| Compound | Symmetry | Functional | Result |
|---|---|---|---|
| B₆Fe₂U | Immm | r²SCAN | Fe-site V_zz -5.53 ×10²¹ V/m²; asymmetry parameter of the electric field gradient at Fe 0.56 |
| LaBr3 | Cmcm | r2SCAN+rVV10 | La-site V_zz -6.53 ×10²¹ V/m²; asymmetry parameter of the electric field gradient at La 0.58; La NQCC (absolute value) 32.5 MHz; frequency of the uppermost La NQR line 6.72 MHz |
| F₄LaRb | Pnma | r²SCAN | Rb-site V_zz -3.69 ×10²¹ V/m²; asymmetry parameter of the electric field gradient at Rb 0.99; Rb NQCC (absolute value) 11.9 MHz; frequency of the uppermost Rb NQR line 6.86 MHz; La-site V_zz -4.88 ×10²¹ V/m²; asymmetry parameter of the electric field gradient at La 0.25 |
| Au₄CuMgZn₂ | R3̄m | r²SCAN | Mg-site V_zz 0.05 ×10²¹ V/m²; asymmetry parameter of the electric field gradient at Mg 0.00; Mg NQCC (absolute value) 0.244 MHz; frequency of the uppermost Mg NQR line 0.073 MHz; Zn-site V_zz 0.27 ×10²¹ V/m²; asymmetry parameter of the electric field gradient at Zn 0.00 |
| MgZr₂ | R3̄m | r²SCAN | Mg-site V_zz -1.81 ×10²¹ V/m²; asymmetry parameter of the electric field gradient at Mg 0.00; Mg NQCC (absolute value) 8.73 MHz; frequency of the uppermost Mg NQR line 2.62 MHz; Zr-site V_zz 6.36 ×10²¹ V/m²; asymmetry parameter of the electric field gradient at Zr 0.00 |
| RbYTe4 | P4/nbm | r2SCAN+rVV10 | Te-site V_zz 71.9 ×10²¹ V/m²; asymmetry parameter of the electric field gradient at Te 0.20 |
| Ba₄O₆Pt | R3̄c | r²SCAN | O-site V_zz 13.1 ×10²¹ V/m²; asymmetry parameter of the electric field gradient at O 0.15; O NQCC (absolute value) 8.14 MHz; frequency of the uppermost O NQR line 2.43 MHz |
| GaNb₁₄V | P4/mmm | r²SCAN | V-site V_zz 0.22 ×10²¹ V/m²; asymmetry parameter of the electric field gradient at V 0.00; V NQCC (absolute value) 0.278 MHz; frequency of the uppermost V NQR line 0.059 MHz; Ga-site V_zz -0.32 ×10²¹ V/m²; asymmetry parameter of the electric field gradient at Ga 0.00 |
| SbSe₃Sn₂ | Immm | r2SCAN+rVV10 | Sn-site V_zz -2.98 ×10²¹ V/m²; asymmetry parameter of the electric field gradient at Sn 0.70; Sb-site V_zz -21.0 ×10²¹ V/m²; asymmetry parameter of the electric field gradient at Sb 0.77; Sb NQCC (absolute value) 275 MHz; frequency of the uppermost Sb NQR line 75.7 MHz |
| AuMoTi₂ | P4/mmm | r²SCAN | Ti-site V_zz 1.73 ×10²¹ V/m²; asymmetry parameter of the electric field gradient at Ti 0.00; Ti NQCC (absolute value) 10.3 MHz; frequency of the uppermost Ti NQR line 2.21 MHz; Mo-site V_zz 9.46 ×10²¹ V/m²; asymmetry parameter of the electric field gradient at Mo 0.00 |
| CoO₃Rb₂ | Cmce | r2SCAN+U | Co-site V_zz -7.89 ×10²¹ V/m²; asymmetry parameter of the electric field gradient at Co 0.53; Co NQCC (absolute value) 80.1 MHz; frequency of the uppermost Co NQR line 16.7 MHz |
| CoInMn₂N | P4/mmm | r²SCAN | Mn-site V_zz -7.88 ×10²¹ V/m²; asymmetry parameter of the electric field gradient at Mn 0.17; Mn NQCC (absolute value) 62.8 MHz; frequency of the uppermost Mn NQR line 18.7 MHz; Co-site V_zz -5.59 ×10²¹ V/m²; asymmetry parameter of the electric field gradient at Co 0.62 |